DFT results

With PET-OMat-S (machine-learned potential), we obtain for Mg3Y2Cu2 [Cmmm] a formation energy of -0.2 eV per atom.
Calculations on the V$_\text{Si}^{0}$ defect (site 2 of 3) in triclinic Si$_6$CGe$_5$ [No. 1] (36-atom cell, chemical potentials of the pure elements) with optB88-vdW (remark: doubtful: it includes the strain energy of another functional's geometry) yield a formation energy of 2.1 eV.
Calculations on CoSb2-type iridium pernitride with MACE-MPA-0 (machine-learned potential) (remark: doubtful) yield a formation energy of 0.4 eV per atom.
Calculations on orthorhombic Mg$_2$CaAsP [No. 65] with TPSS yield a formation energy of -0.8 eV per atom.
With LDA, we obtain for Pb substituting for Sn in TaSn2 [P3212] (1 in 18) (remark: doubtful: it includes the strain energy of another functional's geometry) a substitution energy of 0.9 eV.
With HSE06, we obtain for the (100) surface of Cs4PtO4 [I4/m] (8.5 Å film) (remark: doubtful: this k-mesh is coarse for a metal) an electron affinity of 1.5 eV.
With PBEsol, we obtain for the V$_\text{F}^{0}$ defect in trigonal GaCdInF$_6$ [No. 149] (cell size N$_{atoms}$ = 27) (remark: doubtful) a net spin moment of the cell of 0.333 μB and a largest spin moment on one atom of 0.039 μB.
Calculations on monoclinic Lu$_3$LaO$_6$ [No. 8] with MACE-MPA-0 (machine-learned potential) yield a formation energy of -3.7 eV per atom.
Calculations on monoclinic Cr$_3$TiC$_2$N$_2$ [No. 12] with r2SCAN yield a density of states within about 0.4 eV of the Fermi level of 0.472 states/eV per atom.
Calculations on hexagonal Al$_2$FeZr$_6$ [No. 189] with PBEsol yield a density of states within about 0.4 eV of the Fermi level of 1.050 states/eV per atom.
With r2SCAN, we obtain for a freestanding sheet of monoclinic Sn$_2$ZrS$_5$Se [No. 8] (1-layer) an electron effective mass of 1.15 electron masses.
Calculations on monoclinic ordered MoSe$_{1.5}$Te$_{0.5}$ [No. 10] with HSE06+D3 yield a volume of 21 Å³ per atom.
Calculations on the Cd$_\text{Ga}$ defect (11-fold site) in monoclinic Ga$_2$Co [No. 11] (1 of 24 replaced) with PBEsol yield a density of states within about 0.4 eV of the Fermi level of 0.444 states/eV per atom.
With MACE-MPA-0 (machine-learned potential), we obtain for the V$_\text{P}^{0}$ defect (site 2 of 5) in trigonal ordered In$_{0.875}$Ga$_{0.125}$P$_{0.625}$As$_{0.375}$ [No. 156] (48-atom cell, chemical potentials of the pure elements) a formation energy of 2.1 eV.
Calculations on monoclinic ScY$_3$La$_2$Te$_6$ [No. 12] with r2SCAN yield a density of states within about 0.4 eV of the Fermi level of 0.698 states/eV per atom, a shear modulus (Hill average) of 24.48 GPa, a Young's modulus (Hill average) of 64.95 GPa and a Poisson's ratio (Hill average) of 0.327.
Calculations on the (11$\bar{2}$0) surface plane of rhombohedral ordered Cd$_{0.25}$Zn$_{0.75}$Se$_{0.5}$Te$_{0.5}$ [No. 160] (8.4 Å thick film) with HSE06 yield an electron affinity of 3.5 eV.
With rVV10, we obtain for Sb substituting for Te in TeI4 [P-1] (1 in 6) a lattice constant a of 7.103 Å, a lattice constant b of 7.220 Å, a lattice constant c of 8.473 Å, a mean distance from the doped site to its 6 nearest neighbours of 3.061 Å and a change in volume per atom of -0.755 %.
Calculations on the Bi$_\text{i}^{0}$ defect in rhombohedral BiIn$_2$Te [No. 166] (28-atom cell, chemical potentials of the pure elements) with OFR2 (remark: doubtful: it includes the strain energy of another functional's geometry) yield a formation energy of 1.1 eV.
With WC, we obtain for the Pt$_\text{In}$ defect in cubic InPd$_3$ [No. 221] (25% Pt substitution) a density of states within about 0.4 eV of the Fermi level of 0.929 states/eV per atom.
With r2SCAN, we obtain for a neutral B vacancy in Zr2BTe [P63/mmc] (32-atom cell) a mean outward shift of the defect site's first shell of neighbours of 0.076 Å and a largest shift of a host atom of 0.088 Å.
Calculations on the S$_\text{Te}$ defect in stannite SnHgCu$_2$Te$_4$ (1 of 16 replaced) with PET-MAD-S 1.6 (machine-learned potential) yield a substitution energy of -0.2 eV.
With HSE06, we obtain for the V$_\text{Mg}^{0}$ defect (site 3 of 3) in monoclinic Mg$_5$CaSe$_6$ [No. 12] (36-atom cell, chemical potentials of the pure elements) (remark: doubtful: it includes the strain energy of another functional's geometry) a formation energy of 5.5 eV.
Calculations on the (110) surface of ScPt5Zn4 [P4/mmm] (8.2 Å film) with HSE06 yield a calculated band gap of 0.0 eV.
With PBEsol, we obtain for the (110) surface of V2RhPt3 [Pmm2] (4.4 Å film) a surface energy of 2.2 J/m².